Calculated properties

| Crystal | Space group | Functional | Electrons per atom (filled shells, Pd 4d) | Band centre from the Fermi level (filled shells, Pd 4d) [eV] | Electrons per atom (filled shells, Au 5d) | Band centre from the Fermi level (filled shells, Au 5d) [eV] | Electrons per atom (filled shells, Zn 3d) | Band centre from the Fermi level (filled shells, Zn 3d) [eV] |
|---|---|---|---|---|---|---|---|---|
| Zn8AuPd3 | C2/m | r²SCAN | 9.6 | -3.40 | 9.8 | -5.31 | 10 | -7.84 |